Computed values

AlCo (space group Pm$\bar{3}$m), [111] compression with full transverse and shear relaxation
functional: r²SCAN
remark: past the first instability in r2SCAN
bond distance r_Co–Al (bond stretched most by the load, compressive strain 18%): 2.473 Å
bond distance r_Co–Al (bond stretched most by the load, compressive strain 20%): 2.480 Å
bond distance r_Co–Al (bond stretched most by the load, compressive strain 22%): 2.486 Å
bond distance r_Co–Al (bond stretched most by the load, compressive strain 24%): 2.496 Å
bond distance r_Co–Al (bond stretched most by the load, compressive strain 26%): 2.509 Å
bond distance r_Co–Al (bond stretched most by the load, compressive strain 28%): 2.522 Å